DFT results

compound & space group & case & theory & remark & result & experimental value \\
\hline
BaIr & P6$_{3}$/mmc & - & DFT-r2SCAN & - & lattice parameter along the a axis 4.390 Å; c-axis length 18.11 Å; ρ$_{calc}$ 7.243 g/cm³; mean NN distance 2.916 Å; minimum nearest-neighbour distance 2.534 Å & - \\
In2Si2O7 & C2/m & Li substituting for In, 1 in 6 & DFT-r2SCAN & - & total spin magnetic moment of the cell 2 Bohr magnetons; largest local magnetic moment (spin contribution) 0.309 Bohr magnetons & - \\
SrCaAuAl & Amm2 & - & DFT-r2SCAN & - & N(E) within ~0.2 eV of E$_{F}$ 0.793 states/eV per atom; average Fermi velocity 4.417 10⁵ m/s & - \\
SrGeV$_{2}$O$_{8}$(100) surface & C2/m & 12.6 Å slab & HSEsol & - & conduction band minimum below the vacuum level 4.92 eV & - \\
HfZr$_{2}$S$_{4}$Se$_{2}$ & P3m1 & vanadium substitutional on Hf, sublattice concentration 1/4 & HSE06+D3(BJ) & doubtful & calculated widest band gap in the vicinity of the Fermi level 0.852 eV & - \\
La3CuAl3Si2 & P31m & neutral Cu interstitial, 27-atom cell & r2SCAN+D3(BJ)-ATM & - & N(E) within ~0.4 eV of E$_{F}$ 0.379 states/eV per atom & - \\
Y$_{5}$Cu$_{4}$Al & P4/mmm & - & SG4 & doubtful: it includes the strain energy of another functional's geometry & heat of formation -0.25 eV per atom & - \\
Ir(0001) surface & R-3m & 13.3 Å slab & DFT-HSE06 & - & calculated VBM–CBM gap 0.00 eV & bulk Ir (fcc, Fm-3m): band gap = 0 eV (a metal, no gap) \\
Ti$_{12}$InSn$_{3}$ & Pmmm & neutral Ti vacancy defect (Vac$_{Ti}$) (site 1 of 5), 32-atom host supercell & r2SCAN+SOC & - & N(E) within ~0.4 eV of E$_{F}$ 1.356 states/eV per atom & - \\
D019 MoCo$_{3}$ & - & Hf substitutional on Mo (Hf$_{Mo}$), sublattice concentration 1/6 & MS-B86bl & - & N(E) within ~0.4 eV of E$_{F}$ 0.682 states/eV per atom; spin polarisation in the vicinity of the Fermi level 4.14 %; total spin magnetic moment of the cell 8.109 Bohr magnetons; largest local magnetic moment (spin contribution) 0.611 Bohr magnetons & - \\
TaAsO$_{5}$(100) surface & P4/n & 16.6 Å slab & r2SCAN+D3(BJ) & - & valence band maximum below the vacuum level 8.13 eV & - \\
LaSeO$_{3}$F(010) surface & P2$_{1}$/m & 7.4 Å slab & DFT-r2SCAN & doubtful: the cells may differ in a second way, such as a distortion that only some of them made, so their differences needn't come from the stated change & conduction band minimum below the vacuum level 1.96 eV & - \\
TiMo$_{3}$ & Immm & - & PET-MAD-S 1.6 (machine-learned potential) & - & cell volume per atom 15.8 Å³/atom & - \\
Au$_{2}$AgAl(110) surface & P4/mmm & 6.6 Å slab & DFT-r2SCAN & doubtful & N(E) within ~0.2 eV of E$_{F}$ 0.270 states/eV per atom & - \\
Ti$_{2}$WCu$_{4}$Al(100) surface & P2$_{1}$/m & 11.6 Å slab & DFT-r2SCAN & - & surface formation energy 2.27 J m-2 & - \\
Ti$_{3}$Pd$_{4}$ & R-3 & Co substitutional on Pd (Co$_{Pd}$) (8-fold site), sublattice concentration 1/16 & HISS & - & N(E) within ~0.4 eV of E$_{F}$ 0.530 states/eV per atom & - \\